Simulation summary

| Formula | Symmetry | Theory | Maximum magnetic moment on an individual atom [Bohr magnetons] | Spontaneous magnetization [T] | min(E<sub>non</sub>-FM) − E<sub>FM</sub> [meV per magnetic atom] |
|---|---|---|---|---|---|
| K3CoFe3O8 | P1 | HSE | 3.69 | 0.00 | -423 |